Simulation summary

monoclinic Nb4AsP3 (Pm) by r2SCAN meta-GGA => a-axis length 6.741 Å, length of lattice vector b 3.367 Å, unit-cell edge length c 12.03 Å
rhombohedral Ga4AlPSb4 (R3m), Zn substitutional on Ga (site 3 of 4), 1 in 12 by HSE06 hybrid DFT => substitution energy E_sub 0.63 eV
CaMgAl4 (F-43m) by GGA-PBEsol => ν_H 0.311
Sc5SiTe4 (I4/m), (100) surface, 13.6 Å film by HSE12s => workfunction 3.07 eV
Heusler TiCo2Al (Fm-3m), Sc substituting for Ti, 1 in 8 by SevenNet-l3i5 (machine-learned potential) => substitution energy E_sub 0.41 eV
tetragonal Cs4CrSe4 (I-42m) by GGA-PBEsol => formation energy per atom -0.94 eV atom⁻¹
BaSi2 (C2/m), (010) surface, 6.3 Å film by MS1 => density of electronic states g(E) within roughly 0.2 eV on either side of the Fermi level 0.172 states/eV per atom
tetragonal NbRu5Al4(110) slab (P4/mmm), 8.6 Å film by r²SCAN+D3(BJ)-ATM => density of electronic states g(E) within roughly 0.2 eV on either side of the Fermi level 0.739 states/eV per atom
tetragonal ZrNi2Si2 (I4/mmm), Nb substitutional on Zr, 1 in 5 by HISS => density of electronic states g(E) within roughly 0.4 eV on either side of the Fermi level 0.362 states/eV per atom
rhombohedral BiGaO3 (R-3) by r²SCAN+D3(BJ)-ATM => calculated smallest valence-to-conduction band gap at the same k-point 3.556 eV
PbO2 (Pnma), Nb substituting for Pb, 1 in 8 by r2SCAN meta-GGA => density of electronic states g(E) within roughly 0.4 eV on either side of the Fermi level 0.081 states/eV per atom
Ti2Sn3S4Se6 (Cm), sheet, 2 layers by r²SCAN+D3(BJ) => calculated band gap 0.55 eV
LaFeCoB2 (I-4m2), neutral La-on-Fe antisite, 25-atom cell, from the pure elements by r²SCAN+rVV10 => E_form 5.17 eV
L12 FePd3 (Pm-3m) by GGA-PBEsol => a-axis length 3.826 Å [expt.: a = 3.851 Å (cP4, L1_2 type)]
monoclinic SnGe5C2 (Cm), P substitutional on C (next to 4 Ge), 1 in 8 by r2SCAN meta-GGA => density of electronic states g(E) within roughly 0.4 eV on either side of the Fermi level 0.116 states/eV per atom
monoclinic Ca2GeS4 (P21), Se substitutional on S (site 3 of 4), 1 in 16 by GW (G₀W₀@r²SCAN) => calculated maximum gap around the Fermi energy 4.024 eV, calculated gap between the highest occupied and lowest unoccupied levels 4.024 eV
orthorhombic Ti2VO4(100) slab (Fdd2), 7.1 Å film by GGA-PBEsol => E_surf 1.38 J/m2
tetragonal Fe3Pt2Ni(110) slab (P4/mmm), 7.5 Å film by r2SCAN meta-GGA => density of electronic states g(E) within roughly 0.2 eV on either side of the Fermi level 0.788 states/eV per atom, spin polarization around the Fermi energy -65.16 %, maximum site-projected spin moment 3.420 Bohr magnetons
triclinic Al6PAsSb4 (P1) by HSE06+SOC => calculated maximum gap around the Fermi energy 1.369 eV, calculated gap between the highest occupied and lowest unoccupied levels 1.369 eV
HfZr2Rh3, (001) film, about 15 Å thick (on the ordered crystal's own axes), with Ir for the outermost Rh by rev-vdW-DF2 => workfunction 4.12 eV
trigonal MgHg2Te3 (P3m1), neutral vacancy on the Mg sublattice (site 1 of 2), 48-atom cell by HLE16 (remark: doubtful: the moment doesn't fit the electron count, so bands are partly filled on this k-mesh) => net spin magnetisation per cell 1.512 Bohr magnetons, maximum site-projected spin moment 0.163 Bohr magnetons
Sc7WSi16 (P-1), close pair by BEEF-vdW => density of electronic states g(E) within roughly 0.4 eV on either side of the Fermi level 0.325 states/eV per atom
trigonal SrPb2Te3(10-10) slab (P-3m1), 11.9 Å film by SOGGA => E_vac − E_VBM 4.59 eV
CaHOAt (C2/m) by TM (remark: doubtful: it includes the strain energy of another functional's geometry) => formation energy per atom -1.83 eV atom⁻¹